First-principles data

compound; symmetry; functional; remark; formation enthalpy [eV/atom]
tetragonal InHBr2; I4/mcm, #140; SG4; doubtful: it relaxed to a cell whose proportions differ from the given one's by over 8%; -0.5
trigonal NbW2S2Se4; P3m1, #156; r²SCAN+rVV10; doubtful: it includes the strain energy of another functional's geometry; -0.8